Computed values

formula  symmetry  system  functional  remark  result
In2GeTe  I-42d  As_Ge defect, 1-in-8 replacement  MS-PBEl  -  computed gap between filled and empty levels 0.000 eV
FeNaGe2O6 pyroxene  -  (001) facet, d_slab = 5.3 Å  MS1  not the ground state; doubtful: it includes the strain energy of another functional's geometry  surface energy 1.09 J/m2